DFT results

formula & space group & theory & depth of the DD-RSH-CAM conduction band minimum below the vacuum level [eV] & IP (DD-RSH-CAM, most stable surface) [eV] \\
\hline
(110) ordered Mg0.75Cd0.25S surface & #215 & DD-RSH-CAM, as a correction to r2SCAN & 2.99 & 7.71 \\
(100) CaSnBr4 surface & #12 & DD-RSH-CAM, as a correction to r2SCAN+rVV10 & 3.15 & 7.33 \\
(010) orthorhombic MgGeN2 surface & - & DD-RSH-CAM, as a correction to r2SCAN & 2.02 & 6.91 \\